DFT results

Al at the coincidence interface of Mo(110) with Ti-terminated TiN(111), one solute atom per 0.98 nm², matched at 14:13 surface cells, rotated by 0.8°, TiN strained by 0.2% and -2.7% / r2SCAN (remark: this method missed its lab check; an idealized interface, with no sites tried inside the TiN) / free-surface minus interface segregation energy per solute atom (Rice-Wang, negative = embrittling), with the solute on the Mo fracture surface -0.64 eV / Δ(2γ_int), solute on the Mo fracture surface -0.10 J/m^2
fcc Cu symmetric tilt Σ5 (310)/[001] GB with Mo solute, one solute per 0.81 nm² of boundary area / RPBE (remark: only its sign in r2SCAN was checked against measurements) / Rice-Wang strengthening energy per solute atom (positive = strengthening, negative = embrittling), solute in its most stable site on either fracture surface 0.18 eV
W_Si at the (110) twin boundary of MnP-type NiSi, one solute per 0.68 nm² of boundary area / r2SCAN (remark: not checked against measurements; the fracture surfaces are metastable) / change in Griffith work of interfacial separation per solute atom (Rice-Wang, negative if embrittling), solute kept at the site where cleavage finds it 0.64 eV / areal change in separation energy caused by the solute, with no solute rearrangement to other sites on the fracture surface 0.15 J/m^2 / free surface segregation energy E_seg (bulk NiSi substitutional reference, solute not moved from its as-cleaved site, exothermic negative) -0.76 eV
C11b WSi2 with S substituted on Si sites at the (114)[1-10] symmetric tilt grain boundary, one solute per 0.82 nm² of boundary area / PBEsol (remark: not checked against measurements) / change in Griffith work of interfacial separation per solute atom (Rice-Wang, negative if embrittling), solute kept at the site where cleavage finds it -1.29 eV
O interstitial solute at the Sigma 5 (210) symmetric tilt grain boundary with tilt axis [001] in CsCl-type RuAl, one solute per 1.19 nm² of boundary area / r2SCAN (remark: not checked against measurements; the host has moments that may be an artifact) / Rice-Wang strengthening energy per solute atom (positive = strengthening, negative = embrittling), solute in its most stable site on either fracture surface -1.82 eV / change in work of separation per area, solute in the most favourable surface site on either side of the fracture -0.24 J/m^2 / free surface segregation energy E_seg (bulk RuAl interstitial reference, solute in its lowest-energy site on either fracture surface, exothermic negative) -2.54 eV
Te segregated at the Σ9 (221)[1-10] symmetric tilt grain boundary in fcc Ag, one solute per 0.76 nm² of boundary area / PBEsol (remark: only its sign in r2SCAN was checked against measurements) / change in Griffith work of interfacial separation per solute atom (Rice-Wang, negative if embrittling), solute kept at the site where cleavage finds it -1.21 eV
Ru substituting for Al at the Σ5 (210)[001] symmetric tilt grain boundary in L12 Al3Sc, one solute atom per 1.12 nm² / PBEsol (remark: not checked against measurements) / change in Griffith work of interfacial separation per solute atom (Rice-Wang, negative if embrittling), solute kept at the site where cleavage finds it 2.02 eV
Sn_Al substitutional defect at the (101) symmetric [010]-tilt grain boundary in θ-CuAl2, one solute per 0.92 nm² of boundary area / r2SCAN (remark: not checked against measurements; a lower structure of the clean boundary exists) / Rice-Wang strengthening energy per solute atom (positive = strengthening, negative = embrittling), solute in its most stable site on either fracture surface -0.76 eV / change in work of separation per area, solute in the most favourable surface site on either side of the fracture -0.13 J/m^2 / energy to transfer the solute from a substitutional site in bulk CuAl2 to its most stable site on either fracture surface -1.14 eV
Ag at the Σ5 (310)[001] symmetric tilt grain boundary in bcc Mo, one solute atom per 0.78 nm² / RPBE (remark: only its sign in r2SCAN was checked against measurements) / Rice-Wang strengthening energy per solute atom (positive = strengthening, negative = embrittling), solute in its most stable site on either fracture surface -1.86 eV
Cu at the coincidence interface of Rh(111) with Si-terminated 3C-SiC(111), one solute atom per 0.75 nm², matched at 4:3 surface cells, rotated by 30°, SiC strained by 0.7% and 0.7% / RPBE (remark: the same calculation in r2SCAN missed its lab check; an idealized interface, with no sites tried inside the SiC; the conductor would break within itself first) / free-surface minus interface segregation energy per solute atom (Rice-Wang, negative = embrittling), with the solute on the Rh fracture surface -0.17 eV
Ag at the Σ5 (310)[001] symmetric tilt grain boundary in fcc Rh, one solute atom per 0.91 nm² / PBEsol (remark: only its sign in r2SCAN was checked against measurements) / change in Griffith work of interfacial separation per solute atom (Rice-Wang, negative if embrittling), solute kept at the site where cleavage finds it -0.47 eV
interstitial F at the coincidence interface of tetragonal WSi2(110) with Ti-terminated TiN(111), one solute atom per 0.71 nm², matched at 4:9 surface cells, rotated by 0.2°, TiN strained by 1.2% and 0.4% / r2SCAN (remark: this method missed its lab check; an idealized interface, with no sites tried inside the TiN; the conductor would break within itself first) / effect of solute on work of separation, per solute atom, Rice-Wang (positive = cohesion-enhancing, negative = embrittling), TiN-side fracture surface carrying the solute -3.89 eV / segregation-induced change in W_sep per unit area (solute staying on the TiN fracture surface) -0.88 J/m^2
interstitial O at the coincidence interface of Si-terminated CoSi2(111) with β-Si3N4(0001), interfacial solute density of one atom per 0.49 nm², 4:1 surface cells in coincidence at 0°, Si3N4 side strained by -1.2% and -1.2% / r2SCAN (remark: this method missed its lab check; an idealized interface, with no sites tried inside the Si3N4; the fracture surfaces are metastable; includes a transfer of charge that parted faces wouldn't have) / effect of solute on work of separation, per solute atom, Rice-Wang (positive = cohesion-enhancing, negative = embrittling), Si3N4-side fracture surface carrying the solute 2.37 eV / segregation-induced change in W_sep per unit area (solute staying on the Si3N4 fracture surface) 0.78 J/m^2
Cl substituting for Ti at the (113) twin boundary in C54 TiSi2, one solute atom per 0.72 nm², with a the shortest axis and c the longest / RPBE (remark: not checked against measurements; a lower, rearranged form isn't counted; the fracture surfaces are metastable) / change in Griffith work of interfacial separation per solute atom (Rice-Wang, negative if embrittling), solute kept at the site where cleavage finds it -2.38 eV
Cl substituting for Si at the coincidence interface of C54 TiSi2(001) with Si-terminated 3C-SiC(111), one solute atom per 0.59 nm², matched at 3:7 surface cells, rotated by 10.7°, SiC strained by 1.6% and 1%, with a the shortest axis and c the longest / RPBE (remark: the same calculation in r2SCAN missed its lab check; an idealized interface, with no sites tried inside the SiC; includes a transfer of charge that parted faces wouldn't have) / effect of solute on work of separation, per solute atom, Rice-Wang (positive = cohesion-enhancing, negative = embrittling), SiC-side fracture surface carrying the solute -2.23 eV
O at the coincidence interface of Rh(111) with O-terminated α-quartz SiO2(0001), one solute atom per 0.81 nm², matched at 13:4 surface cells, rotated by 13.9°, SiO2 strained by -1.5% and -1.5% / RPBE (remark: the same calculation in r2SCAN missed its lab check; an idealized interface, with no sites tried inside the SiO2; the fracture surfaces are metastable; the bare oxygen-rich face may have a lower form) / free-surface minus interface segregation energy per solute atom (Rice-Wang, negative = embrittling), with the solute on the Rh fracture surface -1.16 eV